Computed values

According to DFT-HSE06, Mg on B's site next to a vacancy of N in h-BN [P63/mmc] (at the measured lattice, charge -1, spin 1/2, about Cs symmetry, nucleus: B with 2 N at 1.46 to 1.55 Å, with the most spin, mean of 2 alike) (remark: in a test radical the isotropic part was over 25% off the all-electron value) has a ¹¹B Fermi contact term A_iso of 16.4 MHz and an A_dip(¹¹B) (A∥ = A_iso + 2A_dip) of 16.7 MHz.